First-principles data

* Ca2Ag2IrO6 [C2/m]: r2SCAN ΔEf -1.50 eV atom⁻¹
* cubic LiVCoGa [No. 216]: r²SCAN+SOC spin splitting ΔEVB 37 meV, magnitude of the conduction-band spin splitting 0.00 meV